Calculated properties

We ran VASP (PBEsol, Makov-Payne) on three-coordinate oxygen vacancy neighboring tin in HfO2 at a relative chemical potential Δμ(O) of −2 eV and found that its thermal trap depth of the first electron is 1.80 eV, its relaxation energy of the first added electron is 1.35 eV, its optical ionisation energy of the first captured electron is 3.15 eV and its BE is 0.393 eV.